DFT results

| Formula | Space group | Case | Functional | Remark | Calculated band gap [eV] | experimental value |
|---|---|---|---|---|---|---|
| KHg₂PSe₄ | I222, no. 23 | - | HSE06 hybrid DFT | - | 0.9 | - |
| Ni₁₂AlAgCu₂ | P1̄, no. 2 | +3% biaxial strain in the (010) plane | HSE12 | - | 0.0 | - |
| NbMo3Se7Te | P3m1 | - | r2SCAN-L | - | 0.0 | - |
| stillwellite-type PbBPO₅ | - | +2.4% biaxial strain in the (10-10) plane, other dimensions held | HSE06 hybrid DFT | - | 5.8 | - |
| Lu₂Fe₂O₃Se₂ | I4/mmm, no. 139 | - | HSE06 hybrid DFT | doubtful | 0.8 | - |
| TaAs | I4₁md, no. 109 | -2% uniaxial strain along [100] | DFT-LDA | - | 0.0 | - |
| MnSbS₂Br | C2/m, no. 12 | -3% biaxial strain in the (001) plane, other dimensions held | r2SCAN+rVV10 | - | 1.3 | - |
| orpiment (As2S3) | P21/c | -1% biaxial strain in the (010) plane | HSE06+D3(BJ) | - | 2.7 | unstrained As2S3 (monoclinic, P21/c): band gap 2.5 eV |
| C₃H₉IPb | P2₁/m, no. 11 | - | HSE12 | - | 4.2 | - |
| AlB₃As₄ | R3m, no. 160 | +3% uniaxial strain along [1-100] | r2SCAN meta-GGA | - | 0.3 | - |
| GeC | P3m1, no. 156 | at 10 GPa | GLLB-SC | - | 3.0 | - |
| Zn₆Si₂NF | Fm3̄m, no. 225 | - | r2SCAN meta-GGA | - | 0.0 | - |